Calculated properties

Crystal; Symmetry; Case; Functional; Remark; Result
ordered Mo0.25W0.75S3; P4; -; rVV10; doubtful: the cell and its end members may not have kept one structure; WS3–MoS3 mixing energy (P4/ncc endmembers as reference) 0.068 meV/atom
Cs2AuCl; Fm-3m; -; DFT-HSE06; -; computed smallest direct gap 3.939 eV
YCuS2; P2/m; -; DFT-r2SCAN; without LO-TO splitting; highest Γ-point phonon frequency 334 1/cm
Mg2HgZnTe4; Pmm2; -0.8% biaxial strain in the (100) plane; r2SCAN+D3(BJ); -; "total energy per atom referenced to zero strain 0.935 meV/atom; mean biaxial stress (tension positive) -0.582 GPa"
In4GaAs3Sb2; R3m; +0.5% biaxial strain in the (11-20) plane; PET-OMAD-S (machine-learned potential); -; mean atomic volume 29.8 A^3/atom
AuAlTe2; R-3m; -; DFT-PBEsol; -; "G_Hill 11.70 GPa; Young's modulus (Voigt–Reuss–Hill average) 32.54 GPa; elastic stiffness c11 60.84 GPa; elastic stiffness c12 24.23 GPa; elastic stiffness c13 32.39 GPa"
LaYRu2Si2; P4mm; -; DFT-PBEsol; -; "DOS within ~0.2 eV of EF 0.732 states/eV per atom; G_Hill 50.67 GPa; Young's modulus (Voigt–Reuss–Hill average) 128.4 GPa; elastic stiffness c11 205.4 GPa; elastic stiffness c12 75.08 GPa; elastic stiffness c13 53.52 GPa"
TiNi5; Cmmm; -3% uniaxial strain along [001], other dimensions held; DFT-HSE06; without LO-TO splitting; highest Γ-point phonon frequency 297 1/cm